Calculated properties

When a neutral N vacancy in SnN2 (space group Pa-3) (24-atom cell, Sn-rich) is calculated with rVV10 (remark: doubtful: it includes the strain energy of another functional's geometry), the defect formation enthalpy ΔHf is 1.33 eV. When a neutral vacant Pb site (Va_Pb) in double perovskite CoPb2TeO6 (space group C2/m) (30-atom cell, from the pure elements) is calculated with r2SCAN, the defect formation enthalpy ΔHf is 3.33 eV. When the neutral Y self-interstitial (Y_i) in yttrium platinum silicide (YPtSi) (space group Pnma) (24-atom cell, from the pure elements) is calculated with PBEsol, the defect formation enthalpy ΔHf is 4.85 eV. When a neutral W vacancy (next to 2 S and 4 Se) in Nb2W2S3Se5 (space group Pm) (24-atom cell, from the pure elements) is calculated with MS-PBEl (remark: doubtful: it includes the strain energy of another functional's geometry), the defect formation enthalpy ΔHf is 3.84 eV. When a neutral vacant C site (Va_C) (site 2 of 3) in Zr7C3N4 (space group Cm) (42-atom cell, from the pure elements) is calculated with HSE06 (remark: doubtful: it includes the strain energy of another functional's geometry), the defect formation enthalpy ΔHf is 1.94 eV. We ran MACE-MPA-0 (machine-learned potential) on a neutral vacant P site (Va_P) in B4PAs2Sb (space group Pmm2) (32-atom cell, from the pure elements) and found that its defect formation enthalpy ΔHf is 3.66 eV. When the neutral F interstitial (F_i) in calcium bismuth ruthenium oxide (CaBi2RuO6) (space group R3) (30-atom cell, from the pure elements) is calculated with PBEsol, the defect formation enthalpy ΔHf is -1.96 eV. When a neutral Au vacancy (13-fold site) in MgAu8Al2 (space group P-1) (33-atom cell, from the pure elements) is calculated with BEEF-vdW (remark: doubtful: it includes the strain energy of another functional's geometry), the defect formation enthalpy ΔHf is 0.29 eV. When a neutral Al vacancy (4-fold site) in Al4Ta2C5 (space group C2/m) (33-atom cell, from the pure elements) is calculated with MACE-MPA-0 (machine-learned potential), the defect formation enthalpy ΔHf is 2.83 eV. We ran PBEsol on a neutral vacant Y site (Va_Y) in YNi2Zn3 intermetallic (space group P6/mmm) (36-atom cell, from the pure elements) and found that its defect formation enthalpy ΔHf is 4.22 eV. When neutral antisite Sc on the Pd sublattice (Sc_Pd) (14-fold site) in Sc5RhPd4 intermetallic (space group P4/mmm) (40-atom cell, from the pure elements) is calculated with BEEF-vdW (remark: doubtful: it includes the strain energy of another functional's geometry), the defect formation enthalpy ΔHf is 2.68 eV. We ran PET-OMat-S (machine-learned potential) on neutral antisite Y on the Fe sublattice (Y_Fe) (site 1 of 2) in YFe6Ga6 intermetallic (space group Immm) (26-atom cell, from the pure elements) and found that its defect formation enthalpy ΔHf is 2.26 eV. We ran r2SCAN+D3(BJ) on a neutral vacant S site (Va_S) (site 1 of 6) in hafnium tin platinum sulfide (HfSnPtS6) (space group P3m1) (36-atom cell, from the pure elements) and found that its defect formation enthalpy ΔHf is 2.50 eV. When a neutral Ag vacancy in AgAu3Cu2Sn2 (space group Pm) (32-atom cell, from the pure elements) is calculated with PET-OMat-S (machine-learned potential) (remark: doubtful: it relaxed to a cell whose proportions differ from the given one's by over 8%), the defect formation enthalpy ΔHf is 0.34 eV. We ran r2SCAN on neutral antisite Pd on the Ag sublattice (Pd_Ag) in NbPd9Ag2 intermetallic (space group P4/mmm) (24-atom cell, from the pure elements) and found that its defect formation enthalpy ΔHf is 0.00 eV. We ran PET-OMat-S (machine-learned potential) on a neutral vacant Al site (Va_Al) (site 1 of 3) in indium gallium aluminum nitride (InGa3Al3N7) (space group R3m) (42-atom cell, from the pure elements) and found that its defect formation enthalpy ΔHf is 8.54 eV.